DFT results

SnPbHgO2Cl2 [Cm]
functional: r²SCAN
average volume per atom: 22.0 A^3/atom